Simulation summary

[r2SCAN on r2SCAN+rVV10 geometries] amorphous Si3N4, reaction Si-N + HCl → Si-Cl + H-N of one molecule with one Si-N bond, at one 1.77 Å bond picked for a low transition state, with the attacked Si bonded to 4 N, and the leaving N to 3 Si at angles of 108° and 123° to the bond (remark: the same calculation in r2SCAN+rVV10 missed its lab check on reaction energies; a learned potential made the glass; the molecule splits at another bond first; the attacked bond doesn't fully break): reaction energy (from the free gas and the empty glass, negative if favourable) = 1.77 eV
[r2SCAN on HSE06 geometries] baddeleyite (ZrO2), interstitial zirconium, charge +3, spin 1/2, about C1 symmetry, nucleus: O with 4 Zr at 2.07 to 2.30 Å, 4.02 Å from the atom with the most spin: quadrupole coupling eQVzz/h of ¹⁷O = 0.78 MHz, net spin on the atom (in its Voronoi cell) = 0.017 electrons
[PBEsol on r2SCAN+rVV10 geometries] slab model of the tetragonal HfO2 (101) surface (P42/nmc, free-standing, 6 cation layers), indexed on a 3.6 × 3.6 × 5.2 Å cell, 1×2 cell, bare, doped with 2 La for Hf and 1 O vacancy per 89 Å² cell, dopants in the outermost cation layer (remark: the same calculation in r2SCAN+rVV10 missed its lab check; the doped film is only metastable; the doped film is only metastable with the dopants in the middle): segregation energy from the film's middle (negative if favorable) = -1.659 eV per La
[r2SCAN+rVV10] HfO2 with molybdenum on 12.5% of its cation sites and charge-compensating vacancies on 6.25% of its cation sites, in the polar orthorhombic Pca2_1 phase, stress-free, one Hf26Mo4O64 SQS, monodomain, 1 = long axis, 3 = polarization direction with fluorite as the nonpolar reference (remark: not checked against measurements; uncertain, as one strain is very soft): piezoelectric constant d31 = -12.3 pm/V, piezoelectric constant d32 = -3.3 pm/V, piezoelectric constant d15 = -12.6 pm/V, piezoelectric constant d24 = 7.0 pm/V
[transition-state theory on r2SCAN+rVV10] bare TiN(100) surface, tetrakis(dimethylamido)molybdenum adsorbed on a full inhibitor layer of acetic acid (bound by AcOH → C2H3O2* + ½ H2; 5.6 per nm²), less one molecule per cell,, A = 1.78 nm², P = 10 Pa (remark: not checked against measurements; its electronic state is in doubt; with estimated vibrations): log10 of the equilibrium fractional coverage by the intact molecule, ignoring reactions (250 °C) = -5.4
[one-shot HSE06 on r2SCAN+rVV10 orbitals and geometries] a free-standing (100) film of 6 cation layers cut from monoclinic (P21/c) HfO2, with 1 × (3 O replaced by 2 N) on each face per 27 Å² cell (remark: this method missed its lab check; the k-mesh can miss a band edge): ionisation energy (from the bulk band edge, face with the higher vacuum level) = 6.82 eV, ionisation energy (from the bulk band edge, face with the lower vacuum level) = 6.71 eV
[LAK on r2SCAN geometries] amorphous In-Zn oxide (In:Zn = 1:2), interstitial H (charge 0; as H on metal; nearest metals Zn at 1.7 Å, Zn at 1.8 Å, In at 2.3 Å, In at 2.7 Å and Zn at 3.5 Å) (remark: not checked against measurements; a learned potential made the glass; this form is never the stable one in HSE06): standard deviation of the whole ESR pattern from In, Ga and H hyperfine splittings = 17.4 mT, standard deviation of the whole ESR pattern from In, Ga and H hyperfine splittings (without the nucleus that adds most) = 10.8 mT, participation ratio of the spin (as a share of a cell of about 160 atoms) = 0.055
[transition-state theory on optB88-vdW//r2SCAN+rVV10] amorphous SiO2 with 4.1×10¹⁴ OH/cm², tetrakis(dimethylamido)zirconium adsorbed on a full inhibitor layer of bis(dimethylamino)dimethylsilane (bound by SiMe2(NMe2)2 + H* → SiC4H12N* + C2H7N; 2.1 per nm²), less one molecule per cell,, A = 1.45 nm², P = 10 Pa (remark: not checked against measurements; one patch of a glass that a learned potential made; the reference layer relaxed to a lower form; the slab has a lower form; with estimated vibrations): log10 of the equilibrium fractional coverage by the intact molecule, ignoring reactions (250 °C) = -4.9
[r²SCAN] InGaZnO4 (amorphous, quench rate = 270 K/ps), O atom (bonded to 1 In and 2 Ga; 1.98 Å from the defect) at interstitial H (charge -1; as a hydroxyl; nearest metals In at 2.6 Å, In at 2.7 Å, Ga at 2.8 Å, In at 2.8 Å and In at 3.0 Å) (remark: not checked against measurements; a learned potential made the glass; metals trap two of the electrons, and in HSE06 such forms are almost never as stable as charge +1; includes a lasting rearrangement of the glass; without the cell's charged background, about 0.2 eV higher per unit of positive charge; with the core hole its sign may differ): initial-state O 1s binding-energy shift (relative to its element's mean in the defect-free film) = 0.43 eV, initial-state O 1s binding-energy shift (relative to the same atom without the defect) = 0.14 eV
[ωB97M-V/SMD//B3LYP-D4] reaction HBr + GaCl2(NH2)(H2O) → NH3 + GaBrCl2(H2O) in aqueous solution, undissociated solutes at 1 mol L⁻¹ in pure water, no explicit solvent molecules (remark: checked against only a few measurements): Gibbs energy of reaction at 25 °C = -14.8 kJ/mol, electronic energy of reaction = -20.6 kJ/mol
[HSE06 on r2SCAN geometries] amorphous phase of In-Ga-Zn-O with 1:1:4 cation stoichiometry, H atom (neighbours Ga at 1.59 Å (which has 3 O), In at 2.21 Å (5 O); nearest O at 2.54 and 2.57 Å) at interstitial H (charge -1; as H on metal; nearest metals Ga at 1.6 Å, In at 2.2 Å, Zn at 2.5 Å, In at 3.4 Å and Ga at 3.5 Å) (remark: such values missed their lab check, which had only other elements; a learned potential made the glass; usually not the lowest form at this charge; includes a lasting rearrangement of the glass): quadrupole coupling C_Q of ²H = 0.079 MHz, field-gradient asymmetry η = 0.07
[RPBE//r2SCAN+rVV10] bare W(110), full inhibitor layer of pyrrole (bound by pyrrole → C4H4N* + ½ H2), 1.48 nm² cell, 4.7 molecules per nm² (remark: r2SCAN+rVV10 missed its lab check on layers' densities and losses; the full layer is unfavourable at 200 °C and 100 Pa): mean reaction energy per molecule = 0.16 eV, reaction energy of putting back the most weakly held molecule = 1.01 eV